First-principles data

| Formula | System | Functional | Remark | Result |
|---|---|---|---|---|
| amorphous Ta₂O₅ with 4.7×10¹⁴ OH/cm² | reaction C6H6N* + H2O → aniline + OH* at a full inhibitor layer of aniline (bound by aniline + OH* → C6H6N* + H2O; 3.9 per nm²), 1.27 nm² slab cell, gas phase at 10 Pa | transition-state theory on optB88-vdW//r2SCAN+rVV10 | r2SCAN+rVV10 missed its lab check on layers' densities and losses; one patch of a glass that a learned potential made; the loss may only thin the layer; the slab has a lower form | lg(r_net / s⁻¹) per site, competing pathways excluded, T = 150 °C 1.3; lg(r_net / s⁻¹) per site, competing pathways excluded, T = 250 °C 3.3; lg(r_net / s⁻¹) per site, competing pathways excluded, T = 350 °C 3.0; lg(r_net / s⁻¹) per site, competing pathways excluded, T = 450 °C 2.7 |
| TiN(100) (clean surface) | reaction [C4H9O3P]H* + RuCp2 → [C4H9O3P]Ru(C5H5)* + CpH (RuCp2 = bis(cyclopentadienyl)ruthenium) at a full inhibitor layer of butylphosphonic acid (bound by BuPO3H2 → PC4H10O3* + ½ H2; 5.6 per nm²), 1.78 nm² slab cell, gas phase at 10 Pa | transition-state theory on optB88-vdW//r2SCAN+rVV10 | not checked against measurements; from a constrained structure, not a true saddle; its electronic state is in doubt; the final products' energy is unknown; with estimated vibrations | lg(r_net / s⁻¹) per site, competing pathways excluded, T = 150 °C -100.4; lg(r_net / s⁻¹) per site, competing pathways excluded, T = 250 °C -81.2; lg(r_net / s⁻¹) per site, competing pathways excluded, T = 350 °C -68.1 |
| a-Si₃N₄ with 4.3 NH₂/nm² and 4.3 NH/nm² | reaction N-H* + Ru(tmm)(CO)3 → N-Ru(CO)3(tmm·H)* (Ru(tmm)(CO)3 = tricarbonyl(trimethylenemethane)ruthenium) at a full inhibitor layer of benzoic acid (bound by PhCOOH + NH2* → C7H5O2* + NH3; 4.3 per nm²), less one molecule per cell,, 1.16 nm² slab cell, gas phase at 10 Pa | transition-state theory on optB88-vdW//r2SCAN+rVV10 | not checked against measurements; from a constrained structure, not a true saddle; its edge-sharing tetrahedra may be unusually reactive; one patch of a glass that a learned potential made; the product can fall back, so it assumes a further step that takes 1 s; the slab has a lower form; the true top may be higher; with estimated vibrations | lg(r_net / s⁻¹) per site, competing pathways excluded, T = 150 °C -32.3; lg(r_net / s⁻¹) per site, competing pathways excluded, T = 250 °C -28.7; lg(r_net / s⁻¹) per site, competing pathways excluded, T = 350 °C -26.3 |
| amorphous TiO₂ with 4.1×10¹⁴ OH/cm² | reaction O-H* + Mo(PhEt)2 → O-Mo(PhEt)(PhEt·H)* (Mo(PhEt)2 = bis(ethylbenzene)molybdenum), 1.46 nm² slab cell, gas phase at 10 Pa | transition-state theory on optB88-vdW//r2SCAN+rVV10 | r2SCAN+rVV10 missed its lab check on sticking probabilities; a lower path may exist; a spin crossing wasn't calculated; a structure isn't fully relaxed; an electron probably moves on adsorption; its electronic state is in doubt; one patch of a glass that a learned potential made; the adsorbed molecule is an ion; the path was followed in a higher electronic state; the product can fall back, so it assumes a further step that takes 1 s | lg(r_net / s⁻¹) per site, competing pathways excluded, T = 150 °C -4.1; lg(r_net / s⁻¹) per site, competing pathways excluded, T = 250 °C -3.5; lg(r_net / s⁻¹) per site, competing pathways excluded, T = 350 °C -3.3; lg(r_net / s⁻¹) per site, competing pathways excluded, T = 450 °C -4.6 |